DFT results

At the DFT (r2SCAN) level, rhombohedral CdCs2F12Zn3 in R-3m shows an energy of formation of -2.44 eV per atom. According to DFT (r2SCAN), monoclinic Au2RbTl2 in C2/m has an energy of formation of -0.22 eV per atom. At the r²SCAN+rVV10 level, tetragonal BaKNpS4 in I4mm shows an energy of formation of -1.78 eV per atom. According to DFT (r2SCAN), hexagonal BaSi3 in P6_3/mmc has an energy of formation of -0.23 eV per atom. At the DFT (r2SCAN) level, orthorhombic Pt2S2Sc7 in Imm2 shows an energy of formation of -1.31 eV per atom. According to DFT (r2SCAN), monoclinic CHfTi in C2/m has an energy of formation of -0.69 eV per atom. At the DFT (r2SCAN) level, rhombohedral Ge4Ti6Y in R-3m shows an energy of formation of -0.67 eV per atom. According to r²SCAN+rVV10, monoclinic Br11Hg5Rb in C2/m has an energy of formation of -0.72 eV per atom. According to r²SCAN+rVV10, rhombohedral EuRaTe2 in R-3m has an energy of formation of -1.95 eV per atom. At the DFT (r2SCAN) level, B2 PtZr shows an energy of formation of -0.97 eV per atom. When PtZr (Cmcm) is measured, the formation enthalpy is -190 kJ/mol. According to DFT (r2SCAN), monoclinic AgAuPt2 in C2/m has an energy of formation of -0.02 eV per atom. According to DFT (r2SCAN), hexagonal Ge2In3MnY3 in P-62m has an energy of formation of -0.64 eV per atom. According to DFT (r2SCAN), Mg2Cu3Zn in P63/mmc has an energy of formation of -0.17 eV per atom. At the DFT (r2SCAN) level, orthorhombic BeKSe3V in Cmcm shows an energy of formation of -1.10 eV per atom. According to DFT (r2SCAN), Sr2ScSbO6 in C2/m has an energy of formation of -2.96 eV per atom. At the r²SCAN+rVV10 level, orthorhombic ordered Sr0.25Ca0.75Te in Cmmm shows an energy of formation of -1.95 eV per atom. According to r²SCAN+rVV10, triclinic C12H12O2S in P1 has an energy of formation of -0.12 eV per atom. According to DFT (r2SCAN), tetragonal GeScTi in I4/mmm has an energy of formation of -0.78 eV per atom. At the DFT (r2SCAN) level, monoclinic GaPt2Sn3Sr2 in Cm shows an energy of formation of -0.79 eV per atom. According to DFT (r2SCAN), hexagonal CuGa2Mg5 in P6_3/mmc has an energy of formation of -0.13 eV per atom. At the r²SCAN+rVV10 level, trigonal Cl6MgPbRb in P-31c shows an energy of formation of -1.71 eV per atom. According to DFT (r2SCAN), Sr3Mg2In4 in C2/m has an energy of formation of -0.46 eV per atom. According to DFT (r2SCAN), tetragonal AgNiPd2 in P4/mmm has an energy of formation of -0.02 eV per atom. At the DFT (r2SCAN) level, monoclinic Ag3IrMg6 in P2_1/m shows an energy of formation of -0.22 eV per atom.